Calculated properties

formula & symmetry & system & method & remark & result \\
\hline
interstitial O in non-crystalline In-Zn oxide of metal ratio In:Zn = 1:3 & - & at a site where it rests at charge 0 as a peroxide ion, with O bonded to Zn at 2.12 Å, In at 2.16 Å, and O bonded to Zn at 1.99 Å, Zn at 2.04 Å, Zn at 2.13 Å & HISS & a learned potential made the glass; not checked against measurements, and a related check on crystals missed; a single hole may be bound too weakly; one site in one model & (-1/0) defect level below the bottom of the conduction band 0.68 eV; (-2/-1) defect level below the bottom of the conduction band 1.34 eV; (-1/0) defect level above the top of the valence band 2.28 eV; (-2/-1) defect level above the top of the valence band 1.62 eV \\
gas-phase dissociative electron attachment e⁻ + AlMe3(C2H4) → AlMe2(C2H4) + CH3⁻ & - & - & B2GP-PLYP-D3(BJ)//ωB97X-D3(BJ) & not checked against measurements & thermochemical threshold at 0 K 2.69 eV \\
clean TiN(100) surface & - & reaction Ru(C6H6)(chd) → Ru(chd)* + C6H6* (Ru(C6H6)(chd) = (benzene)(1,3-cyclohexadiene)ruthenium) at a full inhibitor layer of acetylacetone (enol) (bound by Hacac → C5H7O2* + ½ H2; 3.4 per nm²), less one molecule per cell,, supercell area of 1.78 nm² & r2SCAN+rVV10 & not checked against measurements & reaction energy with the products still adsorbed, referenced to the separated reactants 0.24 eV \\
the reaction hfac* → CHC(CF3)O* + CF3CO* on Rh(211) & - & hfac: hexafluoroacetylacetonate & RPBE//rev-vdW-DF2 & not checked against measurements & ΔE of reaction with adsorbates at infinite separation -0.32 eV \\
hexagonal germanium oxide & - & B atom occupying a Ge lattice site, q = +1, S = 1, approximate C1 symmetry & DD-PBE0 on HSE06 geometries & a lower, rearranged state exists & total boron spin population -0.04 electrons; total germanium spin population -0.02 electrons; total oxygen spin population 2.06 electrons \\
cuprostibite (dicopper antimonide) & - & r2SCAN-optimized geometry & LAK + Boltzmann transport with a constant relaxation time & the same calculation in r2SCAN missed its lab check on Hall coefficients for a constant mean free path & low-field Hall coefficient R$_{0}$ for H ∥ a at T = 295 K 1.03 ×10⁻¹⁰ m³/C; ordinary Hall resistivity per unit field ρ$_{H}$/B at 295 K for weak B along c (negative for electron-like conduction) 1.39 ×10⁻¹⁰ m³/C; 295 K ordinary Hall coeff. (low field, avg. over directions, − for electrons, + for holes) 1.15 ×10⁻¹⁰ m³/C \\
tetragonal hafnium dioxide & - & C atom occupying a Hf lattice site & HSE06 hybrid DFT & this charge state isn't settled & shortest C–O bond length, q = -2 1.34 Å; C displacement from the ideal lattice site, charge state -2 0.68 Å; shortest C–O bond length, q = -3 1.44 Å; C displacement from the ideal lattice site, charge state -3 0.73 Å \\
gaseous Zn(NCO)2 & - & name: bis(isocyanato)zinc & r2SCAN-D4//ωB97X-D3(BJ) & not checked against measurements & IP_vert 10.07 eV; AIE 10.12 eV; EA_v 0.32 eV; electron affinity (adiabatic) 1.37 eV; E(neutral) − E(anion) at the anion's equilibrium geometry 2.75 eV \\
the transition state in the aqueous cleavage of the Ge-H bond of Ge(GeH3)3-H (a cluster model of germanium) by water & - & 3 further explicit waters, in pure water, direct path with no adduct; at this point: Ge-O forms, Ge-H breaks and 4 H transfers & ωB97M-V/SMD//B3LYP-D4 & - & Wiberg bond index (WBI) for the Ge-H bond to the departing group 0.52; IAO-derived charge of the germanium center 0.24 e; leaving-hydrogen IAO charge -0.30 e; Wiberg bond index of the forming Ge–O bond 0.35 \\
TiSi2 & Cmcm & randomly placed Si atoms on Ti sites, 6.1 per 100 lattice sites, or 18% of the Ti sites & DFT (PBEsol) & many defects may have changed form on relaxing & mass per unit volume 3.90 g/cc; (V − V$_{perfect}$)/V$_{perfect}$ at equal number of lattice sites (uncertainty ≥ 0.5 pp) 2.3 % \\
zinc-blende GaAs & F-43m & Be on Ga's site & HSE06 hybrid DFT & not checked against measurements & highest thermodynamically stable charge state 0.00 e; lowest charge state that is stable -1 e \\
a-Al$_{2}$O$_{3}$ (7.2 OH/nm²) & - & reaction C2H3O2* + H2O → AcOH + OH* at a full inhibitor layer of acetic acid (bound by AcOH + OH* → C2H3O2* + H2O; 5.4 per nm²), 1.11 nm² surface unit cell, gas-phase pressure of 10 Pa & transition-state theory on r2SCAN+rVV10 & this method missed its lab check on layers' densities and losses; a higher saddle may lie on the way; one patch of a glass that a learned potential made; the slab has a lower form; the top comes before the co-reactant splits; with estimated vibrations & Arrhenius activation energy E$_{a}$ with the adsorbed state as initial state, T = 250 °C 1.42 eV; log10 A (s⁻¹), reaction from the adsorbed state, 250 °C 13.2; log10 k$_{fwd}$ (k$_{fwd}$ in s⁻¹, adsorbed reactant) at 250 °C -0.5; log10(k$_{rev}$/s⁻¹) at 250 °C 12.5; log10 of the reactive sticking probability at 250 °C -9.3 \\
amorphous mixed oxide of indium, gallium and zinc in the atomic proportions 3:1:1 & - & In atom (bonded to 6 O at 2.15 to 2.28 Å), quenched, defect-free, sample ID 2 & LAK on r2SCAN geometries & such values missed their lab check, which had only other elements; a learned potential made the glass & ¹¹⁵In nuclear quadrupole coupling constant (C_Q) -102 MHz \\
second transition state in the aqueous cleavage of the Ti-N bond of Ti(OH)3-NH2 (a cluster model of the oxidised surface of a nitride of Ti) by HF2⁻ & - & 3 further explicit waters, etchant at 1 mol/L, a path on which the metal first binds the new group; at this point: Ti-F forms & B3LYP-D4/C-PCM & - & Ti–N distance to the leaving group 2.178 Å; imaginary-mode frequency ν$_{i}$ (magnitude) 84 cm^-1; bond-forming Ti–F distance 3.044 Å; angle between the forming bond and the leaving-group bond 62 deg \\
Si nitride Si-N scission by HF (SiF$_{3}$-NH$_{2}$ cluster, aqueous phase) & - & with 3 extra explicit water molecules and 1 M etchant, via an associative route & r2SCAN-D4/SMD//B3LYP-D4 & this method missed its lab check & relative Gibbs energy of the pre-reactive complex (25 °C, separated reactants as zero) 25.1 kJ mol⁻¹; Gibbs energy change at 25 °C on going from the separated reactants to transition state 1 (Si-F formation accompanied by 2 H transfers) 26.6 kJ mol⁻¹; ΔG(INT1, adduct) at 25 °C relative to separated reactants -12.4 kJ mol⁻¹; ΔG of the second intermediate vs. separated reactants (adduct, 25 °C) -56.3 kJ mol⁻¹; Gibbs free energy of TS3 (Si-O bond formation) relative to the separated reactants at 25 °C -42.3 kJ mol⁻¹; ΔG(INT3, adduct) vs. separated reactants at 25 °C -82.9 kJ mol⁻¹ \\
Cu$_{2}$O(100) with 5.6 bridging OH/nm² (model of native copper oxide) & - & reaction O-H* + Ru(tmm)(CO)3 → O-Ru(CO)3(tmm·H)* (Ru(tmm)(CO)3 = tricarbonyl(trimethylenemethane)ruthenium) at a full inhibitor layer of butylphosphonic acid (bound by BuPO3H2 + OH* → PC4H10O3* + H2O; 5.6 per nm²), less one molecule per cell,, supercell area of 1.43 nm² & rev-vdW-DF2//r2SCAN+rVV10 & not checked against measurements; from a constrained structure, not a true saddle; the reference layer relaxed to a lower form & transition-state energy relative to the separated reactants 4.93 eV; activation barrier relative to the adsorbed state 5.47 eV; increase in TS energy caused by the inhibitor, relative to the uninhibited surface, each at its best site 4.54 eV \\
subsurface interstitial N under the Al-terminated θ-CuAl2(001) surface & - & the most weakly bound atom of an adsorbed layer of 9.6 N atoms/nm² (7 per cell), with the others left on the surface, most stable site 2.15 to 4.3 Å deep & BEEF-vdW on rescaled rev-vdW-DF2 geometries & the same calculation in rev-vdW-DF2 missed its lab check on pure metals; the layer reconstructs the surface, and other reconstructions may be lower; a whole plane shifted sideways, so it may depend on the slab's size; metastable, as a structure with another adatom moved lies lower; reference state: metastable, as a structure with another adatom moved lies lower & energy relative to the adsorbed state N* -0.29 eV \\
amorphous phase of InGaZnO$_{4}$ (270 K/ps quench) & - & O atom (bonded to 1 In, 1 Ga and 1 Zn; 2.33 Å from the defect) at an O vacancy holding one H (charge +1; as H on metal; the missing O was bonded to 1 Ga and 3 Zn; nearest metals Ga at 1.8 Å, Zn at 2.1 Å, Zn at 2.3 Å, Zn at 2.8 Å and Zn at 2.9 Å) & r2SCAN meta-GGA & such values missed their lab check; a learned potential made the glass & electric quadrupole coupling constant C_Q of the O-17 nucleus 5.50 MHz; η$_{Q}$ 0.14 \\
reaction AlCpI* → Al(Cp)* + I* on Al/Rh-terminated RhAl(110) & - & - & rev-vdW-DF2 & this method puts whole depositions too far uphill & ΔE of reaction with adsorbates at infinite separation -0.58 eV \\
fcc Cu Σ9 (114)[1$\bar{1}$0] symmetrical tilt grain boundary with Al impurity & - & solute replacing Cu at 3.2 Å from the GB plane, coverage of 1 atom per 1.08 nm² & r2SCAN meta-GGA & this method missed its lab check & E$_{seg}$ relative to a substitutional site in bulk Cu (negative if bound) 0.03 eV \\
antipolar Pbca ZrO$_{2}$ (201) slab in vacuum (7 cation layers) & - & pristine surface, indexed using lattice parameters 10.1, 5.3 and 5.1 Å & r2SCAN+rVV10 & not checked against measurements & average net cation charge from Bader analysis in cation layer 1 from the surface, mean of both surfaces 2.60 e; average net cation charge from Bader analysis in cation layer 2 from the surface, mean of both surfaces 2.66 e; average net cation charge from Bader analysis in cation layer 3 from the surface, mean of both surfaces 2.67 e; average net cation charge from Bader analysis in cation layer 4 from the surface, mean of both surfaces 2.68 e \\
α-quartz silicon(IV) oxide & P3$_{2}$21, #154 & P–vacancy complex (P$_\text{Si}$–V$_\text{Si}$), charge 0, spin 1/2, about C1 symmetry, nucleus: Si with 4 O at 1.60 to 1.61 Å, 4.16 Å from the atom with the most spin & r2SCAN on HSE06 geometries & the isotropic part lacks core polarization & isotropic part of the ²⁹Si hyperfine tensor -0.83 MHz; axial spin-dipolar term b of the ²⁹Si A-tensor (A∥ = a$_{iso}$ + 2b) -0.26 MHz \\
gas-phase ion-pair formation e⁻ + Zn(NHtBu)2 → Zn(NHtBu)⁻ + NHtBu⁺ (rearranged) + e⁻ & - & - & PBE0-D3(BJ)//ωB97X-D3(BJ) & not checked against measurements & thermochemical threshold at 0 K 7.00 eV \\
silyl-transfer reaction Ga(CH$_{3}$)$_{3}$ + SiH$_{4}$ → Ga(SiH$_{3}$)(CH$_{3}$)$_{2}$ + CH$_{4}$ in the gas phase & - & - & transition-state theory with Eckart tunneling on ωB97M-V//ωB97X-D3(BJ) & not checked against measurements & decadic logarithm of the reaction rate constant in cm³ per molecule per second at 100 °C in the high-pressure limit -33.7; decadic logarithm of the reaction rate constant in cm³ per molecule per second at 200 °C in the high-pressure limit -29.3; decadic logarithm of the reaction rate constant in cm³ per molecule per second at 300 °C in the high-pressure limit -26.4; decadic logarithm of the reaction rate constant in cm³ per molecule per second at 400 °C in the high-pressure limit -24.3 \\